First-principles data

Q: What does PBE+D4 give for Al3N2P (Amm2) (remark: doubtful: it relaxed to a cell whose proportions differ from the given one's by over 8%)?
A: The CBM effective mass is 0.21 m0.

Task: estimate the GGA-PBEsol result for GeRu4Si3 (R3) (+1% biaxial strain in the (0001) plane).
Answer: unit-cell parameter a 6.723 Å, c 8.198 Å, ρ 8.710 g/cm³, mean NN distance 2.402 Å, shortest Si–neighbor distance in the first coordination shell 2.399 Å and longest Si bond length in the first coordination shell 2.972 Å